DFT results

N on Si's site near the interface of SiO2 on Si(001) (model 2), 8.3 Å into the Si from interface 1 by HSE (remark: one site in one model; shallow levels aren't counted) → most stable defect charge state with the Fermi energy at the top of the silicon valence band 1 e, q at E$_F$ = E$_{CBM}$ of Si -1 e
Si vacancy with added 2 H near the interface of HfO2/SiO2 on Si(001), 3.0 Å into the Si from interface 1, the upper (001) face of Si against SiO2 by HISS (remark: one site in one model; shallow levels aren't counted) → most stable defect charge state with the Fermi energy at the top of the silicon valence band 1 e, q at E$_F$ = E$_{CBM}$ of Si -1 e